When the reaction H2O* + Br* → HBr* + OH* on Mo(110) is calculated with optB88-vdW//rev-vdW-DF2 (remark: the same calculation in rev-vdW-DF2 missed its lab check), the activation barrier from the separately adsorbed reactants is 1.31 eV.
When the reaction Ru(dmpd)* + H* → Ru* + Hdmpd* on Ru(10-11) (Hdmpd: 2,4-dimethyl-1,3-pentadiene, dmpd: 2,4-dimethylpentadienyl) is calculated with RPBE//rev-vdW-DF2 (remark: close to its periodic image, so may depend on the cell's size; the saddle is only one stage's, and another may be higher; DFT didn't follow the whole path; an earlier saddle may be higher), the activation barrier from the separately adsorbed reactants is 1.57 eV.
We ran rev-vdW-DF2 on the reaction BCl* + H* → HCl* + B* on Rh(111) (remark: this method missed its lab check) and found that its activation barrier from the separately adsorbed reactants is 2.04 eV.
We ran RPBE//rev-vdW-DF2 on the Langmuir–Hinshelwood step N<sub>2</sub>H<sub>4</sub>* + F* → NH<sub>2</sub>NH* + HF* on the (111) surface of Ir precovered with 7.8 F per nm² (1.03 nm² cell) (remark: a lower minimum lies just before the saddle) and found that its activation barrier from the separately adsorbed reactants is 0.55 eV.